DFT results

crystal  space group  system  theory  result
HfAg2Zn  Fm-3m, #225  -  rVV10  near-Fermi-level density of states (DOS, window half-width ≈ 0.2 eV) 0.395 states/eV per atom; average band velocity magnitude at EF 6.007 10⁵ m/s; Hill-averaged shear modulus GH 20.13 GPa; Young's modulus E in the Hill approximation 56.96 GPa; stiffness matrix element C11 115.4 GPa; stiffness matrix element C12 109.7 GPa
Ag2Cu  I4/mcm, #140  -  vdW-DF-C09  near-Fermi-level density of states (DOS, window half-width ≈ 0.2 eV) 0.304 states/eV per atom
Y2ErAuZn2  P-3m1, #164  -  PBEsol+SOC  near-Fermi-level density of states (DOS, window half-width ≈ 0.2 eV) 1.503 states/eV per atom; max. atomic spin moment ms 2.316 Bohr magnetons; maximum absolute site-resolved orbital moment m_orb 3.214 Bohr magnetons
NbWRuC  P-6m2, #187  -  r²SCAN  near-Fermi-level density of states (DOS, window half-width ≈ 0.2 eV) 0.543 states/eV per atom
D019 WCo3  -  ε_biax = -3% in the (0001) plane, all other strains zero  r²SCAN  near-Fermi-level density of states (DOS, window half-width ≈ 0.2 eV) 0.599 states/eV per atom; spin polarization ratio near the Fermi energy 16.40 %; max. atomic spin moment ms 0.650 Bohr magnetons; E_strained − E_unstrained 50.73 meV per atom; mean in-plane stress σ∥ (positive = tensile) -25.81 GPa
TaVW2  Imm2, #44  in the TaNbW2 lattice  TASK  near-Fermi-level density of states (DOS, window half-width ≈ 0.2 eV) 0.827 states/eV per atom; average band velocity magnitude at EF 4.539 10⁵ m/s
AgNiP  F-43m, #216  in the CuNiP lattice  LAK  near-Fermi-level density of states (DOS, window half-width ≈ 0.2 eV) 0.526 states/eV per atom; average band velocity magnitude at EF 7.147 10⁵ m/s; max. atomic spin moment ms 0.000 Bohr magnetons
Ti3Zn2In  P4/mmm, #123  -  PBEsol  near-Fermi-level density of states (DOS, window half-width ≈ 0.2 eV) 1.039 states/eV per atom; Hill-averaged shear modulus GH 55.09 GPa; Young's modulus E in the Hill approximation 143.0 GPa; stiffness matrix element C11 158.2 GPa; stiffness matrix element C12 97.03 GPa; stiffness matrix element C13 96.48 GPa
B2 VRu  Pm-3m  +4.5% uniaxial strain along [111], other dimensions held  HSE06  near-Fermi-level density of states (DOS, window half-width ≈ 0.2 eV) 1.217 states/eV per atom; average band velocity magnitude at EF 3.901 10⁵ m/s; E_strained − E_unstrained 25.55 meV per atom; uniaxial stress (tension positive) 13.93 GPa
MoRh2  Cmcm  -  SCAN  near-Fermi-level density of states (DOS, window half-width ≈ 0.2 eV) 0.779 states/eV per atom
Hf4RhIn  P4/mmm, #123  -  HSE06  near-Fermi-level density of states (DOS, window half-width ≈ 0.2 eV) 0.423 states/eV per atom
SrNi2Si2  I4/mmm, #139  (001) biaxial strain, ε = -1.2%  HSE06  near-Fermi-level density of states (DOS, window half-width ≈ 0.2 eV) 0.417 states/eV per atom; E_strained − E_unstrained 3.330 meV per atom; mean in-plane stress σ∥ (positive = tensile) -2.283 GPa